Calculated properties

crystal	space group	theory	average volume per atom [Å3/atom]
NbPbSr$_{2}$O$_{6}$	Fm-3m	DFT-PBEsol	14.9